Simulation summary

A Zr atom (bonded to 6 O at 1.96 to 2.35 Å; 2.0 Å from the defect's centre; 0.3 Å into the amorphous SiO2 from the SiO2/Hf0.5Zr0.5O2 interface nearest the channel's lower face) at an O vacancy (charge 0; 0.1 Å into the amorphous SiO2 from the SiO2/Hf0.5Zr0.5O2 interface nearest the channel's lower face) in a stack of (001) silicon with Hf0.5Zr0.5O2 over an interlayer of SiO2 was studied in HSE06 (remark: one small model of the interface), where its IAO partial charge on Zr in the ground state equals 1.43 e.
Within r²SCAN on HSE06 geometries, the Ti-S pair (TiAl–SN) in wurtzite aluminium nitride (charge +1, spin 1/2, about Cs symmetry, nucleus: Al with 3 N at 1.85 to 1.86 Å and 1 S at 2.21 Å, 3.79 Å from the atom with the most spin, mean of 2 alike) (remark: the isotropic part lacks core polarization) is found to have a ²⁷Al Fermi contact coupling A_iso of 12.9 MHz and a ²⁷Al dipolar hyperfine coupling b (A_∥ = a_iso + 2b) of 1.47 MHz.
Within HSE06 ΔSCF on r²SCAN+rVV10 geometries, a C atom (bonded to 2 H and 2 C; one of 2 alike) of intact adsorbed BuOH on amorphous Al2O3 surface with OH at an areal density of 7.2 nm⁻² (θ = 0.90 nm⁻²) (remark: not checked against measurements; one small patch, and a learned potential made the glass; the surface is metastable, as it has a lower form) is found to have a core-level C 1s binding-energy shift (relative to C bonded to 2 H and 2 C in gaseous BuOH, a mean over 2 such atoms) of -0.05 eV.
Within r²SCAN+rVV10, Li+Si co-substituted GaN in the zinc blende structure (cation site fractions: Li 4.17%, Si 8.33%) (0 GPa, Ga42Si4Li2N48 quasirandom supercell, single configuration) is found to have an effective coordination number of Ga of 3.9, a mean bond length of gallium atoms of 1.938 Å, an effective coordination number of Li of 4.0, a mean bond length of lithium atoms of 2.008 Å, an effective coordination number of Si of 3.9 and a mean bond length of silicon atoms of 1.773 Å.
Within r²SCAN+rVV10, the reaction O-WCl4* + H2S → O-WCl3(SH)* + HCl (co-reactant's ligand exchange; following O-H* + WCl5 → O-WCl4* + HCl; the grafted W is bonded to one O and one OH of the surface) on silanol-terminated SiO2(101) in the α-cristobalite structure, α_OH = 4.9 OH/nm² (single silanols only) (surface cell area 1.63 nm²) is found to have a W-S bond length of the newly formed bond in the product of 2.29 Å and a H-O bond length of the newly formed bond in the product of 0.96 Å.
Within HSE06 on r²SCAN geometries, Tl-substituted AlN (P63mc, Al-site dopant fraction 2.78%, dopant concentration 1.3×10²¹ cm⁻³) (non-SOC calculation, ordered array of neutral impurities, host at its undoped r2SCAN lattice constants) (remark: not checked against measurements) is found to have a doped-to-undoped conduction band velocity ratio at the filling level for one electron per dopant, corrected for supercell band folding of 0.93, a spectral weight of the unfolded conduction band at the level corresponding to one electron per dopant of 83 %, a Tl character of the conduction band at the Fermi level corresponding to one electron per dopant of 5.0 % and a projected weight of the undoped conduction band on the atom to be replaced, at the level one electron per dopant would reach of 1.8 %.
Ge–O bond cleavage in Ge(OH)3-OSiH3 (a cluster model of SiGe oxide) by HF in aqueous solution (no additional explicit waters, 1 M etchant, associative pathway) was studied in r²SCAN-D4/SMD//B3LYP-D4 (remark: this method missed its lab check; the change with temperature is unreliable), where its log10(k_Eyring/s⁻¹) per bond at 80 °C with 1 mol/L etchant equals 2.1.
Substitutional Cr (CrC) in cubic diamond (carbon) (net charge +1, 1 unpaired e⁻, 1E20 defects/cc, free-carrier scattering omitted) was studied in r²SCAN + T-matrix and Boltzmann transport (remark: this method missed its lab check on dopants that give free carriers; leaves out scattering by the defect's spin or reorientation; rough, as its electronic state depends on the k-points; sensitive to a small gap between the defect's levels), where its phonon heat conductivity at a temperature of 200 K equals 751 W/(m K), its phonon heat conductivity at a temperature of 400 K equals 424 W/(m K) and its phonon heat conductivity at a temperature of 600 K equals 380 W/(m K).
Within rev-vdW-DF2, MoO2Cl2 adsorbed on the clean Cu(110) surface (non-dissociative adsorption, θ = 0.93 nm⁻²) (remark: partly dissociated, with a bond stretched by over 18%; at best metastable, as a reacted form is lower in r2SCAN+rVV10) is found to have a shortest Mo_ads–Cu_surf bond distance of 2.71 Å.
Within r²SCAN on HSE06 geometries, the F-F pair (FO–FO) in rutile (titania) (charge 0, spin 1, about C2 symmetry, nucleus: O with 3 Ti at 1.87 to 2.03 Å, 2.03 Å from the atom with the most spin, mean of 2 alike) is found to have a spin density integrated over the atom's Voronoi cell of 0.009 electrons.
Within HISS, interstitial H near the interface of ZrO2/SiO2 on Si(001) (at 0.7 Å from interface 2 into a-SiO2 (first a-SiO2/ZrO2 interface), q = +1: bonded to 1 O, q = -1: bonded to 1 Si) (remark: one site in one model; includes a wider rearrangement of the stack; its depth differs with its charge; the same calculation in HSE06 missed its lab check) is found to have a (+1/-1) charge transition level above the Si VBM of 0.61 eV.
The etch step (*Ge)(*GeH)2GeCl + HF(g) → (*Ge)(*GeH)GeClF + *GeH2 (HF breaking the Ge-Ge chain bond) on Ge(110):H (1 H per top Ge) (1.36 nm² supercell) was studied in r²SCAN+rVV10 (remark: this method missed its lab check on barriers), where its activation energy E_a with respect to the adsorbed reactant state equals 2.37 eV, its ΔE_TS vs. isolated reactants equals 2.05 eV and its backward activation energy E_a,b equals 1.15 eV.